DFT results

compound & symmetry & case & functional & remark & formation energy [eV/atom] \\
\hline
monoclinic Au2CuSn4 & C2/m, monoclinic & - & r2SCAN+D3(BJ)-ATM & doubtful: it includes the strain energy of another functional's geometry & -0.08 \\
YRhAu2 & I4/mmm & - & DFT (r2SCAN) & - & -0.70 \\
monoclinic Au2Cu3Al2 & C2/m, monoclinic & - & DFT (PBEsol) & - & -0.23 \\
cubic KNa2P & Fm-3m, cubic & - & DFT (PBEsol) & - & -0.28 \\
monoclinic Co2Ni2CuRu2 & Pm, monoclinic & - & DFT (PBEsol) & - & 0.18 \\
monoclinic ordered Hf0.5Zr0.5STe & Cm, monoclinic & freestanding sheet, 1 layer & HSE06+D3(BJ) & doubtful: it includes the strain energy of another functional's geometry & -1.27 \\
tetragonal SrCa2Al & P4/mmm, tetragonal & - & DFT (r2SCAN) & - & -0.08 \\
monoclinic Zr8N3O2 & C2/m, monoclinic & - & DFT (PBEsol) & - & -1.78 \\
monoclinic ordered LiHf0.5Zr1.5N3 & Cm, monoclinic & - & PET-OMat-S (machine-learned potential) & - & -1.54 \\
triclinic Al2Si2S3O3 & P1, triclinic & - & hybrid DFT (HSE06) & - & -1.72 \\
tetragonal Mg5In2Ga & I4/mmm, tetragonal & - & DFT (PBEsol) & - & -0.09 \\
monoclinic SrRh2As2 & P21/c, monoclinic & - & N12 & doubtful: it includes the strain energy of another functional's geometry & -0.77 \\
Sb3Te2Se2 & C2/m & - & OFR2 & doubtful: it includes the strain energy of another functional's geometry & -0.12 \\
rhombohedral Zr3VS8 & R-3m, rhombohedral & - & DFT (PBEsol) & doubtful: it includes the strain energy of another functional's geometry & -1.34 \\
tetragonal RuCo4Al5 & P4/mmm, tetragonal & - & DFT (r2SCAN) & - & -0.57 \\
Ca4Ir2PdPtN4 & Fmmm & - & DFT (PBEsol) & - & -0.70 \\
SrLa2Ag & P4mm & - & DFT (r2SCAN) & - & -0.09 \\
orthorhombic BiSb3Te6 & Imm2, orthorhombic & - & DFT (PBEsol) & - & -0.02 \\
tetragonal Y5RuIr4 & P4/mmm, tetragonal & - & DFT-LDA & doubtful: it includes the strain energy of another functional's geometry & -0.68 \\
orthorhombic Cd4Zn3S7 & Imm2, orthorhombic & - & WC & doubtful: it includes the strain energy of another functional's geometry & -0.77 \\
tetragonal UNI & P4/nmm, tetragonal & freestanding sheet, 1 layer & r2SCAN+D3(BJ) & - & -1.70 \\
orthorhombic ordered Ta0.75Nb0.25P & Imm2, orthorhombic & - & DFT (PBEsol) & - & -1.05 \\
rhombohedral Co3Cu4 & R-3m, rhombohedral & - & optB88-vdW & doubtful: it includes the strain energy of another functional's geometry & 0.13 \\
CaRh2GeP & I4mm & - & DFT (r2SCAN) & - & -0.99 \\